Relaxed structures from a DFT study of interstitial O near the interface of HfO2/SiO2 on Si(001) (model 2)

They can include metastable forms and reference structures, such as a clean host or a free molecule. Learned potentials proposed many of the starting structures, and made any amorphous part.

A periodic cell (H4Hf33O131Si122), relaxed in r2SCAN:
290
Lattice="10.8885 0 0 0 10.8885 0 -0.2638 -0.329 39.0348" pbc="T T T"
O 7.927 7.962 0.183
O 2.728 8.051 0.267
O 2.648 2.543 0.375
Si 9.004 9.15 0.541
Si 7.361 1.611 0.611
Si 1.625 6.891 0.617
Si 8.968 3.422 0.716
Si 6.81 6.863 0.672
Si 3.831 9.174 0.748
Si 1.56 1.391 0.76
Si 3.721 3.689 0.811
Si 10.753 8.014 1.746
Si 5.458 2.502 1.837
Si 8.011 5.221 1.897
Si 10.755 2.511 1.964
Si 8.078 10.739 2.023
Si 2.597 5.296 2.074
Si 5.354 8.017 2.086
Si 2.661 10.703 2.059
Si 9.441 6.62 3.2
Si 4.087 1.192 3.311
Si 1.189 3.924 3.348
Si 6.682 3.896 3.313
Si 1.2 9.32 3.274
Si 9.498 1.126 3.386
Si 4.005 6.613 3.405
Si 6.687 9.422 3.395
Si 2.652 2.559 4.634
Si 8.097 7.988 4.628
Si 8.08 2.535 4.658
Si 5.351 5.232 4.723
Si 10.742 5.296 4.681
Si 2.587 7.989 4.668
Si 10.823 10.663 4.731
Si 5.337 10.74 4.764
Si 1.312 1.178 6.02
Si 9.41 3.908 6.039
Si 1.248 6.629 6.039
Si 6.732 6.628 6.017
Si 6.728 1.207 6.067
Si 3.975 3.896 6.069
Si 3.947 9.346 6.051
Si 9.432 9.321 6.06
Si 10.814 2.54 7.363
Si 5.366 2.556 7.424
Si 2.612 5.277 7.404
Si 8.063 5.272 7.402
Si 5.34 7.974 7.376
Si 10.796 7.973 7.419
Si 2.622 10.713 7.423
Si 8.07 10.707 7.406
Si 9.446 1.191 8.742
Si 6.701 9.328 8.745
Si 4.006 1.178 8.755
Si 1.26 3.904 8.752
Si 6.718 3.931 8.791
Si 3.98 6.634 8.773
Si 9.427 6.616 8.767
Si 1.256 9.345 8.78
Si 2.651 2.554 10.086
Si 8.127 2.581 10.126
Si 10.772 5.248 10.117
Si 5.342 5.282 10.145
Si 8.065 7.975 10.119
Si 5.352 10.691 10.099
Si 10.748 10.683 10.114
Si 2.628 8.002 10.154
Si 1.257 1.178 11.373
Si 6.753 1.167 11.395
Si 4.002 3.892 11.49
Si 1.219 6.616 11.465
Si 6.721 6.633 11.509
Si 9.389 9.329 11.517
Si 4.01 9.37 11.515
Si 9.462 3.935 11.568
Si 0.012 2.513 12.815
Si 5.432 2.491 12.769
Si 2.593 5.266 12.797
Si 8.026 10.736 12.847
Si 2.578 10.768 12.773
Si 8.04 5.288 12.938
Si 10.733 7.938 12.871
Si 5.412 8.032 12.88
Si 3.959 1.25 14.104
Si 9.483 1.178 14.125
Si 3.994 6.622 14.104
Si 1.252 9.357 14.107
Si 1.359 3.845 14.24
Si 6.713 3.808 14.251
Si 6.657 9.48 14.332
Si 9.337 6.685 14.375
Si 4.947 4.896 15.332
Si 3.378 3.116 15.441
Si 10.529 4.921 15.395
Si 2.8 8.166 15.379
Si 10.642 10.536 15.452
Si 8.364 2.652 15.55
Si 4.867 10.54 15.556
Si 8.273 8.46 15.707
O 9.411 3.851 15.919
O 3.864 9.292 15.919
O 9.522 9.469 16.031
H 0.405 0.286 16.629
O 0.445 5.32 16.734
O 2.079 7.459 16.654
H 5.25 5.246 16.75
O 8.036 1.877 16.947
O 5.045 0.4 17.004
O 3.786 2.712 17.01
O 7.551 8.312 17.189
Si 1.183 6.465 17.54
Si 4.639 1.684 17.925
O 0.01 7.34 18.219
Si 7.596 1.45 18.452
O 7.55 10.701 18.517
O 6.077 2.066 18.617
O 2.137 5.628 18.555
Si 7.574 9.089 18.622
O 3.883 7.449 19.1
O 3.581 1.49 19.166
O 8.9 8.612 19.427
O 4.192 9.972 19.432
O 6.333 8.51 19.524
O 8.645 2.02 19.553
Si 10.342 7.894 19.618
Si 3.074 6.189 19.73
Si 4.762 8.543 19.902
Si 3.637 0.333 20.264
O 4.189 5.172 20.263
O 0.579 8.77 20.308
O 10.463 3.802 20.577
O 9.958 6.59 20.575
Si 9.646 2.394 20.812
O 6.797 5.784 20.788
O 2.024 6.567 20.935
O 2.225 -0.126 20.966
O 10.733 1.149 21
Si 5.425 5.109 21.305
O 4.573 0.7 21.514
O 4.264 8.369 21.456
O 5.569 3.558 21.694
Hf 8.267 6.698 21.724
Hf 1.952 8.513 21.745
O 6.982 10.475 21.723
Hf 0.255 5.238 21.834
Si 1.013 0.547 21.935
O 8.775 2.442 22.189
O 9.118 8.645 22.229
Si 5.697 0.229 22.532
O 6.834 7.965 22.65
Si 7.718 9.365 22.666
O 0.67 10.021 22.706
O 9.21 5.437 22.837
O 5.087 5.763 22.811
O 1.665 1.586 22.938
O 0.573 7.364 22.987
O 0.011 3.709 23.072
O 2.052 5.025 23.135
O 6.099 1.495 23.474
Hf 5.414 3.518 23.634
Hf 4.928 7.721 23.631
O 2.924 8.207 23.551
O 5.403 9.991 23.697
Hf 9.129 3.325 23.929
Hf 10.369 8.872 24.047
Hf 1.635 3.198 24.139
O 8.16 10.068 24.058
O 3.691 2.779 24.323
O 7.212 3.986 24.283
Hf 1.966 6.566 24.48
O 8.954 7.724 24.98
Hf 6.699 0.362 25.235
O -0.113 2.41 25.219
O 3.83 6.53 25.172
O 8.276 1.852 25.272
O 0.659 5.218 25.348
O 6.161 7.49 25.284
O 0.084 10.262 25.428
O 0.662 7.834 25.627
O 5.229 4.323 25.863
O 9.113 4.472 25.927
Hf 9.977 6.33 26.114
O 5.848 1.911 26.17
O 2.063 3.339 26.161
Hf 9.812 0.833 26.293
Hf 3.922 2.666 26.437
Hf 7.187 3.57 26.405
O 5.725 9.991 26.446
Hf 7.492 8.53 26.466
O 8.226 10.457 26.542
Hf 5.185 6.237 26.742
Hf 0.24 3.704 27.035
O 3.314 0.873 27.178
Hf 1.214 9.454 27.151
O 3.087 8.722 27.279
O 6.864 5.205 27.53
O 8.95 7.505 27.478
O 9.733 2.328 27.687
O 0.056 0.053 27.89
O -0.127 5.561 27.86
O 6.25 7.728 27.851
Hf 4.511 10.068 28.137
O 3.819 6.085 28.197
O 7.25 2.777 28.316
O 3.858 3.359 28.344
O 1.116 2.683 28.541
O 0.747 8.06 28.49
O 6.446 10.052 29.101
Hf 2.823 1.69 29.161
Hf 2.729 7.573 29.185
O 2.378 10.285 29.174
Hf 9.921 7.097 29.282
O 4.649 0.834 29.352
Hf 10.484 1.368 29.457
Hf 7.165 4.469 29.533
O 8.612 0.694 29.589
Hf 6.613 1.248 29.562
O 4.407 8.538 29.638
O 8.91 5.367 29.716
Hf 6.367 8.059 29.898
Hf 4.087 4.626 30.001
O 5.882 5.957 29.976
O 8.512 8.362 30.037
O 5.677 3.136 30.287
O 2.644 5.921 30.436
O 1.418 1.234 30.553
O 2.918 3.125 30.835
O 10.511 10.394 30.769
O 1.854 8.203 30.983
O 10.43 2.8 31.078
O 10.624 6.498 31.055
Hf 1.663 10.168 31.18
Hf 8.537 10.268 31.199
O 7.825 3.84 31.418
O 7.054 1.097 31.489
Hf 9.697 4.697 31.586
O 6.808 9.161 31.647
O 3.474 10.373 31.967
Hf 1.36 2.673 32.053
O 4.884 4.658 32.141
Hf 1.516 6.551 32.178
Hf 6.162 2.837 32.343
O 0.858 4.593 32.331
O 5.564 7.278 32.501
O 1.157 0.569 32.95
O 4.834 1.484 33.003
Si 4.714 5.983 33.086
Si 6.303 8.61 33.09
Si 4.307 -0.012 33.249
O 3.185 6.387 33.22
O 8.839 10.38 33.18
O 9.106 5.28 33.368
O 0.597 7.612 33.579
O 5.373 9.749 33.73
O 7.551 8.347 34.1
O 6.599 3.431 34.183
O 2.197 2.395 34.298
O 0.77 2.843 34.303
Si 1.834 0.696 34.41
O 3.264 0.02 34.531
O 5.376 5.761 34.522
Si 8.595 9.557 34.549
Si 9.101 5.316 34.968
Si 0.056 7.731 35.076
Si 6.291 4.625 35.203
O 10.018 9.06 35.173
O 9.846 3.977 35.545
O 9.944 6.55 35.536
O 0.937 0.378 35.691
O 7.663 5.333 35.672
Si 0.503 3.685 35.758
O 1.488 4.934 35.8
O 7.878 10.346 35.792
O 1.33 7.584 36.109
O 5.443 4.236 36.522
Si 1.881 6.2 36.765
O 0.742 2.636 36.944
O 3.495 6.157 36.934
O 9.579 0.991 37.007
Si 0.292 1.069 37.009
Si 8.368 -0.065 37.256
Si 4.633 5.167 37.559
O 7.166 0.672 38.087
O 1.091 5.912 38.169
O 8.985 9.602 38.154
O 0.855 0.4 38.358
H 9.088 3.462 38.361
O 5.7 6.047 38.401
O 3.873 4.1 38.478
H 4.191 9.444 38.574

A periodic cell (H4Hf33O131Si122, charge -2), relaxed in r2SCAN:
290
Lattice="10.8885 0 0 0 10.8885 0 -0.2638 -0.329 39.0348" pbc="T T T"
O 7.932 7.954 0.227
O 2.7 8.067 0.293
O 2.656 2.552 0.359
Si 7.334 1.599 0.622
Si 1.623 6.877 0.604
Si 9 9.152 0.558
Si 1.553 1.406 0.721
Si 8.949 3.418 0.699
Si 6.805 6.852 0.669
Si 3.82 9.18 0.736
Si 3.74 3.698 0.764
Si 10.753 8.007 1.743
Si 5.447 2.507 1.844
Si 10.751 2.522 1.943
Si 8.003 5.213 1.899
Si 2.652 10.721 2.04
Si 8.077 10.743 2.042
Si 2.612 5.294 2.055
Si 5.346 8.019 2.075
Si 9.435 6.62 3.196
Si 4.075 1.196 3.308
Si 1.191 3.93 3.329
Si 6.674 3.899 3.317
Si 1.2 9.328 3.26
Si 9.503 1.14 3.382
Si 4.003 6.616 3.398
Si 6.678 9.421 3.394
Si 2.644 2.566 4.628
Si 8.092 7.99 4.625
Si 8.08 2.541 4.658
Si 5.349 5.241 4.723
Si 10.746 5.301 4.671
Si 2.584 7.997 4.659
Si 10.825 10.67 4.723
Si 5.33 10.744 4.759
Si 1.309 1.185 6.017
Si 9.412 3.918 6.035
Si 1.244 6.638 6.032
Si 6.729 6.634 6.018
Si 3.943 9.352 6.049
Si 6.724 1.213 6.062
Si 3.968 3.904 6.064
Si 9.428 9.33 6.052
Si 10.812 2.548 7.361
Si 5.362 2.565 7.418
Si 2.608 5.288 7.4
Si 8.064 5.281 7.401
Si 5.337 7.983 7.375
Si 10.792 7.982 7.413
Si 2.62 10.722 7.421
Si 8.067 10.715 7.401
Si 9.442 1.201 8.739
Si 1.257 3.915 8.749
Si 6.699 9.338 8.745
Si 4.003 1.188 8.753
Si 6.715 3.941 8.787
Si 3.977 6.644 8.771
Si 9.424 6.628 8.766
Si 1.252 9.354 8.775
Si 2.649 2.567 10.085
Si 8.124 2.592 10.123
Si 5.341 5.294 10.143
Si 10.771 5.261 10.116
Si 8.061 7.987 10.121
Si 5.351 10.703 10.098
Si 10.745 10.693 10.109
Si 2.625 8.013 10.152
Si 1.253 1.189 11.367
Si 6.75 1.182 11.394
Si 4.002 3.907 11.489
Si 1.217 6.63 11.466
Si 6.715 6.646 11.513
Si 9.386 9.343 11.518
Si 4.008 9.382 11.513
Si 9.459 3.949 11.565
Si 2.577 -0.105 12.768
Si 0.01 2.525 12.809
Si 5.432 2.507 12.77
Si 2.593 5.282 12.799
Si 8.024 10.752 12.847
Si 8.04 5.304 12.941
Si 5.404 8.045 12.886
Si 10.731 7.954 12.873
Si 9.479 1.2 14.124
Si 3.956 1.264 14.1
Si 3.983 6.64 14.118
Si 1.254 9.374 14.104
Si 1.358 3.856 14.232
Si 6.713 3.823 14.254
Si 6.654 9.496 14.332
Si 9.336 6.704 14.379
Si 4.945 4.911 15.333
Si 3.378 3.129 15.442
Si 10.539 4.942 15.393
Si 2.785 8.184 15.403
Si 10.643 10.556 15.446
Si 8.367 2.672 15.561
Si 4.866 10.56 15.559
Si 8.267 8.48 15.714
O 9.413 3.877 15.908
O 3.862 9.311 15.911
O 9.525 9.484 16.007
H 0.407 0.307 16.62
O 0.489 5.333 16.702
H 5.251 5.259 16.748
O 2.038 7.504 16.666
O 8.044 1.896 16.945
O 5.047 0.44 16.983
O 3.79 2.732 17
O 7.537 8.343 17.175
Si 1.179 6.475 17.57
Si 4.642 1.709 17.937
O -0.028 7.298 18.235
Si 7.608 1.473 18.468
O 2.164 5.633 18.536
O 7.539 10.726 18.489
O 6.085 2.097 18.598
Si 7.562 9.112 18.631
O 3.877 7.457 19.053
O 3.582 1.522 19.162
O 4.154 10.004 19.331
O 8.905 8.647 19.387
O 8.655 2.043 19.549
O 6.296 8.538 19.48
Si 10.32 7.887 19.647
Si 3.089 6.204 19.733
Si 4.717 8.584 19.857
Si 3.62 0.33 20.24
O 4.22 5.203 20.255
O 0.582 8.765 20.279
O 10.461 3.847 20.545
O 9.917 6.592 20.589
Si 9.657 2.446 20.83
O 2.206 -0.099 20.929
O 6.812 5.76 20.851
O 2.023 6.578 20.912
O 10.732 1.187 21.001
Si 5.399 5.162 21.382
O 4.202 8.464 21.394
O 4.603 0.654 21.461
O 6.989 10.382 21.645
O 5.501 3.614 21.783
Hf 8.271 6.659 21.818
Hf 1.942 8.524 21.767
Si 1.008 0.562 21.934
Hf 0.278 5.255 21.87
O 8.765 2.502 22.181
O 9.14 8.599 22.2
Si 5.73 0.156 22.471
Si 7.762 9.343 22.642
O 6.862 7.956 22.71
O 0.657 10.029 22.68
O 5.029 5.938 22.782
O 1.693 1.572 22.935
O 9.292 5.436 22.901
O 0.053 3.651 23.006
O 0.583 7.378 22.982
O 2.047 5.054 23.132
O 6.221 1.425 23.348
O 2.926 8.233 23.549
Hf 5.51 3.336 23.71
Hf 4.937 7.757 23.713
O 5.426 9.975 23.674
Hf 9.186 3.352 23.957
O 8.246 10.13 23.965
Hf 1.671 3.215 24.122
Hf 10.368 8.901 24.105
O 7.279 4.037 24.236
O 3.69 2.753 24.261
Hf 1.962 6.592 24.503
O 8.951 7.78 25.038
Hf 6.803 0.379 25.192
O 8.346 1.862 25.247
O -0.052 2.442 25.231
O 3.816 6.591 25.214
O 0.615 5.256 25.313
O 6.155 7.555 25.367
O 0.133 10.296 25.43
O 0.66 7.847 25.623
O 5.867 2.037 25.838
O 5.248 4.396 25.785
O 9.124 4.505 25.92
O 2.134 3.474 26.11
Hf 9.985 6.371 26.187
Hf 9.868 0.858 26.338
Hf 3.963 2.722 26.384
Hf 7.204 3.673 26.39
O 5.791 10.107 26.464
O 8.286 10.468 26.499
Hf 7.461 8.57 26.602
Hf 5.154 6.287 26.81
Hf 0.269 3.717 27.023
O 3.442 0.956 27.211
O 3.156 8.773 27.237
Hf 1.254 9.456 27.221
O 6.861 5.283 27.495
O 8.947 7.555 27.561
O 9.745 2.367 27.702
O 0.048 0.028 27.917
O -0.138 5.527 27.875
O 6.168 7.81 27.937
O 7.164 2.792 28.233
O 4.038 3.49 28.225
Hf 4.556 10.067 28.169
O 3.781 6.199 28.262
O 1.187 2.533 28.353
O 0.73 7.996 28.45
Hf 2.963 1.929 29.131
O 6.522 10.079 29.119
O 2.316 9.999 29.182
Hf 2.696 7.756 29.321
Hf 9.912 7.166 29.386
O 4.61 0.772 29.451
Hf 10.567 1.391 29.517
Hf 6.611 1.278 29.581
Hf 7.187 4.424 29.582
O 8.638 0.802 29.655
O 8.856 5.503 29.722
O 4.449 8.62 29.744
Hf 4.14 4.807 29.966
O 5.974 5.997 29.96
Hf 6.352 8.075 30.066
O 8.524 8.424 30.228
O 5.599 3.118 30.311
O 2.68 3.515 30.421
O 1.661 1.244 30.515
O 2.856 6.178 30.615
O 10.514 10.544 30.847
O 10.638 2.861 30.94
O -0.063 6.33 30.947
O 1.69 8.265 31.091
O 7.992 3.688 31.207
Hf 1.663 10.238 31.271
Hf 8.486 10.367 31.268
O 6.945 1.075 31.48
Hf 9.769 4.602 31.481
O 6.695 9.313 31.786
Hf 1.722 2.737 32.08
O 4.815 4.734 32.053
O 3.408 10.305 32.204
Hf 1.582 6.507 32.266
O 5.639 7.255 32.316
Hf 5.565 2.5 32.449
O 3.571 2.397 32.562
O 0.952 4.561 32.554
O 1.127 0.696 32.959
Si 4.762 6.015 33.022
Si 6.189 8.572 33.148
O 9.082 5.259 33.224
O 8.882 10.344 33.248
O 3.268 6.472 33.351
O 5.381 0.814 33.514
Si 4.223 -0.265 33.561
O 0.538 7.547 33.609
O 4.978 9.219 33.983
O 6.323 3.322 34.073
O 7.463 8.353 34.14
O 5.624 5.84 34.387
Si 1.668 0.849 34.466
O 1.619 2.528 34.548
Si 8.557 9.5 34.574
O 3.088 0.142 34.704
Si 9.238 5.055 34.792
O 10.185 3.745 35.07
Si 6.327 4.554 35.065
Si -0.023 7.582 35.092
O 9.889 8.866 35.269
O 9.971 6.299 35.515
Si 0.792 3.494 35.588
O 7.833 4.866 35.569
O 0.685 0.359 35.675
O 1.622 4.842 35.829
O 7.874 10.341 35.823
O 1.254 7.499 36.144
O 5.439 4.326 36.419
Si 1.88 6.14 36.757
Si 0.187 1.09 37.019
O 0.677 2.635 36.973
O 3.493 6.202 36.995
O 9.473 1.051 37.169
Si 8.31 -0.068 37.282
Si 4.658 5.191 37.504
O 7.073 0.616 38.13
O 1.112 5.854 38.192
O 8.952 9.605 38.186
O 0.814 0.4 38.355
H 9.062 3.496 38.357
O 3.958 4.081 38.448
O 5.729 6.042 38.391
H 4.183 9.437 38.561

A periodic cell (H4Hf33O131Si122, charge -2), relaxed in r2SCAN:
290
Lattice="10.8885 0 0 0 10.8885 0 -0.2638 -0.329 39.0348" pbc="T T T"
O 2.697 8.033 0.235
O 7.882 7.992 0.159
O 2.623 2.595 0.401
Si 1.592 6.863 0.533
Si 8.979 9.167 0.494
Si 7.364 1.635 0.573
Si 6.743 6.901 0.608
Si 1.513 1.447 0.704
Si 8.951 3.457 0.679
Si 3.78 9.176 0.695
Si 3.716 3.713 0.835
Si 10.729 8.01 1.688
Si 5.448 2.497 1.824
Si 7.959 5.248 1.839
Si 10.723 2.545 1.947
Si 2.61 10.725 1.992
Si 8.064 10.756 1.993
Si 2.567 5.323 2.061
Si 5.315 8.048 2.058
Si 9.404 6.635 3.152
Si 1.17 9.331 3.224
Si 4.051 1.188 3.273
Si 1.163 3.945 3.331
Si 6.661 3.914 3.283
Si 9.474 1.147 3.361
Si 3.977 6.64 3.383
Si 6.662 9.445 3.363
Si 2.63 2.57 4.604
Si 8.06 2.557 4.636
Si 2.559 8.016 4.641
Si 8.073 8.006 4.593
Si 5.329 5.251 4.694
Si 10.709 5.319 4.651
Si 10.804 10.675 4.696
Si 5.309 10.754 4.737
Si 1.293 1.189 5.993
Si 6.703 1.226 6.041
Si 3.954 3.91 6.04
Si 9.392 3.927 6.02
Si 1.221 6.65 6.011
Si 6.713 6.644 5.991
Si 9.411 9.337 6.03
Si 3.926 9.362 6.032
Si 10.799 2.556 7.341
Si 5.347 2.576 7.404
Si 2.591 5.295 7.376
Si 8.046 5.291 7.384
Si 5.323 7.99 7.355
Si 10.774 7.992 7.398
Si 2.605 10.732 7.405
Si 8.051 10.725 7.379
Si 3.991 1.197 8.74
Si 9.43 1.207 8.721
Si 1.247 3.92 8.732
Si 6.687 9.344 8.727
Si 6.703 3.948 8.774
Si 3.965 6.647 8.753
Si 9.41 6.635 8.752
Si 1.241 9.36 8.761
Si 2.64 2.575 10.075
Si 8.115 2.598 10.11
Si 5.331 5.3 10.131
Si 10.761 5.266 10.101
Si 2.617 8.018 10.137
Si 8.05 7.994 10.11
Si 5.341 10.71 10.084
Si 10.735 10.7 10.096
Si 1.246 1.192 11.358
Si 6.744 1.184 11.385
Si 3.997 3.911 11.482
Si 1.211 6.631 11.454
Si 6.709 6.648 11.505
Si 9.38 9.348 11.507
Si 4.003 9.385 11.501
Si 9.453 3.952 11.554
Si 2.574 -0.102 12.759
Si 0.004 2.528 12.801
Si 5.432 2.512 12.765
Si 2.588 5.285 12.792
Si 8.02 10.756 12.841
Si 8.039 5.305 12.936
Si 5.399 8.048 12.878
Si 10.728 7.957 12.863
Si 9.477 1.202 14.12
Si 3.959 1.262 14.094
Si 3.979 6.643 14.112
Si 1.255 9.373 14.097
Si 1.362 3.851 14.226
Si 6.718 3.821 14.257
Si 6.657 9.49 14.328
Si 9.342 6.703 14.373
Si 4.947 4.915 15.326
Si 3.389 3.126 15.441
Si 10.551 4.942 15.389
Si 2.787 8.189 15.402
Si 10.645 10.557 15.437
Si 8.379 2.672 15.574
Si 4.874 10.559 15.552
Si 8.275 8.476 15.714
O 9.421 3.884 15.913
O 3.862 9.318 15.911
O 9.53 9.485 16.006
H 0.411 0.31 16.609
O 0.515 5.329 16.693
H 5.249 5.267 16.741
O 2.045 7.516 16.675
O 5.076 0.436 16.977
O 8.084 1.898 16.97
O 3.822 2.729 16.997
O 7.561 8.332 17.186
Si 1.214 6.458 17.571
Si 4.672 1.703 17.933
O 0.006 7.25 18.271
Si 7.64 1.457 18.484
O 2.225 5.611 18.511
O 7.581 10.709 18.505
O 6.115 2.077 18.61
Si 7.597 9.095 18.642
O 3.919 7.446 19.056
O 3.612 1.52 19.161
O 4.182 10.004 19.326
O 8.93 8.609 19.409
O 6.329 8.533 19.503
O 8.678 2.014 19.588
Si 3.153 6.166 19.714
Si 10.345 7.849 19.672
Si 4.745 8.585 19.853
Si 3.664 0.333 20.244
O 4.305 5.177 20.218
O 0.604 8.743 20.295
O 10.497 3.795 20.603
O 9.942 6.559 20.626
Si 9.682 2.396 20.872
O 2.094 6.53 20.903
O 2.257 -0.092 20.953
O -0.129 1.142 21.045
O 6.869 5.628 20.981
O 4.676 0.666 21.442
Si 5.387 5.133 21.445
O 4.218 8.486 21.389
Hf 1.993 8.483 21.74
O 7.064 10.42 21.703
Hf 0.325 5.197 21.908
Hf 8.312 6.629 21.864
Si 1.059 0.546 21.971
O 5.345 3.617 21.963
O 8.798 2.456 22.23
O 9.197 8.609 22.262
Si 5.766 0.164 22.491
O 4.969 6.04 22.733
O 6.889 7.96 22.67
Si 7.804 9.333 22.676
O 0.728 10.002 22.714
O 0.64 7.301 22.923
O 1.709 1.569 22.983
O 9.327 5.406 22.958
O 0.079 3.633 23.1
O 2.115 4.953 23.146
O 6.218 1.414 23.427
O 2.931 8.226 23.544
Hf 4.952 7.805 23.675
O 5.408 9.965 23.654
Hf 5.432 3.28 23.879
Hf 9.195 3.334 23.997
Hf 10.491 8.865 24.121
O 8.179 10.062 24.072
Hf 1.692 3.16 24.25
O 7.258 3.986 24.275
O 3.683 2.58 24.496
Hf 2.025 6.534 24.455
O 9.015 7.728 24.965
Hf 6.809 0.375 25.24
O 3.854 6.61 25.206
O 8.338 1.869 25.342
O -0.045 2.419 25.317
O 6.214 7.503 25.291
O 0.774 5.134 25.378
O 0.687 7.738 25.483
O 0.155 10.286 25.533
O 5.25 4.359 25.858
O 9.154 4.514 25.922
O 5.855 2.003 25.973
Hf 10.085 6.331 26.11
O 2.163 3.29 26.279
Hf 9.866 0.869 26.417
Hf 7.213 3.681 26.406
Hf 7.578 8.511 26.434
O 5.788 10.053 26.432
Hf 3.891 2.335 26.641
O 8.29 10.451 26.571
O 2.971 0.523 26.75
Hf 5.189 6.255 26.739
Hf 0.374 3.721 27.149
O 3.192 8.688 27.346
Hf 1.538 9.935 27.262
O 8.965 7.428 27.436
O 6.89 5.295 27.536
O 9.822 2.44 27.771
O 6.262 7.847 27.841
O -0.011 5.61 27.88
O 0.071 0.175 28.009
Hf 4.588 10.024 28.118
O 3.869 6.096 28.212
O 7.262 2.859 28.276
O 3.73 3.411 28.426
O 0.821 8.252 28.455
O 4.706 1.15 28.552
O 1.231 2.612 28.681
Hf 2.721 7.595 29.14
Hf 10.002 7.27 29.241
O 2.529 10.558 29.157
O 6.333 10.174 29.271
O 8.593 0.816 29.542
Hf 6.605 1.334 29.505
Hf 2.871 1.824 29.531
Hf 10.503 1.483 29.623
Hf 7.211 4.537 29.553
O 8.898 5.525 29.733
O 4.429 8.536 29.673
O 8.533 8.534 29.835
Hf 6.39 8.05 29.882
Hf 4.07 4.699 30.02
O 5.904 6.001 29.994
O 5.671 3.131 30.28
O 2.593 5.963 30.391
O 10.478 10.512 30.771
O 1.375 1.319 30.877
O 1.918 8.316 30.937
O 2.951 3.234 30.98
O 10.353 2.98 31.075
O 10.567 6.713 31.063
Hf 8.497 10.348 31.145
O 7.028 1.128 31.443
O 7.809 3.954 31.435
Hf 1.641 10.222 31.37
O 6.967 9.006 31.635
Hf 9.674 4.877 31.656
O 3.569 -0.205 31.854
O 4.891 4.69 32.141
Hf 1.495 6.716 32.16
Hf 1.244 2.882 32.309
O 0.844 4.829 32.262
Hf 6.189 2.888 32.369
O 5.701 7.192 32.637
Si 4.686 5.993 33.104
O 3.206 6.548 33.111
Si 6.41 8.57 33.097
O 8.792 10.455 33.14
O 5.038 1.509 33.173
O 1.133 10.372 33.244
Si 4.386 0.043 33.251
O 9.077 5.433 33.455
O 0.504 7.54 33.635
O 5.473 9.758 33.572
O 2.225 1.83 33.664
O 0.089 3.082 34.01
O 7.639 8.369 34.133
O 6.669 3.536 34.193
Si 1.925 0.391 34.327
Si 8.626 9.637 34.516
O 3.414 -0.199 34.551
O 5.086 5.632 34.604
Si 8.967 5.511 35.061
Si -0.005 7.81 35.114
Si 6.225 4.674 35.216
O 10.06 9.215 35.165
Si 0.208 3.705 35.471
O 1.283 4.949 35.622
O 7.463 5.616 35.625
O 9.768 6.775 35.645
O 1.101 0.326 35.721
O 9.612 4.236 35.839
O 7.845 10.384 35.762
O 1.271 7.577 36.141
O 5.489 4.212 36.593
Si 1.756 6.105 36.649
O 0.648 2.69 36.679
O 9.605 0.981 36.918
Si 0.327 1.125 36.861
O 3.375 6.027 36.867
Si 8.387 -0.032 37.196
Si 4.581 5.164 37.522
O 7.195 0.708 38.062
O 1.045 5.844 38.126
O 8.97 9.631 38.132
O 0.822 0.532 38.3
H 9.095 3.482 38.329
O 5.582 6.151 38.358
O 3.912 4.12 38.534
H 4.153 9.438 38.527
